Computed values

1. Cs4HClBr2 (P2/m, no. 10), I atom occupying a Br lattice site (site 2 of 2), 1 in every 8 substituted: DFT-r2SCAN substitutional energy 0.47 eV
2. Al3Ni2Rh (P4/mmm, no. 123), Ag atom occupying a Ni lattice site, 1 in every 8 substituted: r2SCAN+rVV10 substitutional energy 1.68 eV
3. Nb3S4 (P63/m, no. 176), Ru atom occupying a Nb lattice site, 1 in every 12 substituted: DFT-PBEsol substitutional energy 2.29 eV
4. cubic potassium tantalate, Se atom occupying an O lattice site, 1 in every 24 substituted: vdW-DF2 (remark: doubtful: it includes the strain energy of another functional's geometry) substitutional energy 5.82 eV
5. Cd2SnO4 (Pbam), Se substituting for O (5-fold site), 1 in 16: DFT (LDA) (remark: doubtful: it includes the strain energy of another functional's geometry) substitutional energy 3.63 eV
6. WC-type niobium nitride, Sc atom occupying a Nb lattice site, 1 in every 18 substituted: PET-OMat-S (machine-learned potential) substitutional energy -0.87 eV
7. WSi7C8 (Pm), N substituting for C (site 2 of 8), 1 in 16: DFT-HSE06 (remark: doubtful: it includes the strain energy of another functional's geometry) substitutional energy -0.32 eV
8. Sn5Ge2Si5 (P1, no. 1), Ga atom occupying a Sn lattice site (site 1 of 5), 1 in every 10 substituted: SevenNet-l3i5 (machine-learned potential) substitutional energy -0.33 eV
9. Sc2RuZn2 (I4/mmm), Cu substituting for Zn, 1 in 10: DFT-HSE06 substitutional energy -0.26 eV
10. Sn2Zr6O (P4/mnc, no. 128), Ti atom occupying a Zr lattice site (13-fold site), 1 in every 24 substituted: rev-vdW-DF2 (remark: doubtful: it includes the strain energy of another functional's geometry) substitutional energy 0.40 eV
11. InSiTe3 (P-31m), Al substituting for Te, 1 in 18: DFT (LDA) (remark: doubtful: it includes the strain energy of another functional's geometry) substitutional energy 1.50 eV
12. Ba2Ca2SbBiS (I4mm), Se substituting for S, 1 in 5: r2SCAN+SOC (remark: doubtful: it includes the strain energy of another functional's geometry) substitutional energy 0.77 eV
13. Sr4Zn2AlSi5 (P-6m2), Ga substituting for Zn, 1 in 6: PET-MAD-S 1.6 (machine-learned potential) (remark: doubtful: the cells may differ in a second way, such as a distortion that only some of them made, so their differences needn't come from the stated change) substitutional energy -0.33 eV
14. W3V2N5 (P-6m2, no. 187), Sn atom occupying a vanadium lattice site, 1 in every 8 substituted: DFT-HSE06 (remark: doubtful: it includes the strain energy of another functional's geometry) substitutional energy 5.95 eV
15. 2H beta-CuCNS, B atom occupying a Cu lattice site, 1 in every 8 substituted: DFT-r2SCAN substitutional energy 3.93 eV
16. ordered In0.375Ga0.25Al0.375P (Cm, no. 8), Tl atom occupying an In lattice site (site 2 of 3), 1 in every 6 substituted: vdW-DF2 (remark: doubtful: it includes the strain energy of another functional's geometry) substitutional energy 1.22 eV